{"compound": "a-InGaZnO4", "system": "In atom (bonded to 5 O; to 6 O without the defect; 2.19 Å from the defect) at an O vacancy (charge +2; the missing O was bonded to 3 In and 1 Ga; nearest metals Ga at 2.2 Å, In at 2.2 Å, In at 2.3 Å, In at 2.6 Å and Ga at 3.4 Å)", "method": "LAK on r2SCAN geometries", "remark": "such values missed their lab check, which had only other elements; a learned potential made the glass", "nuclear quadrupole interaction constant C_Q(¹¹⁵In) [MHz]": 193}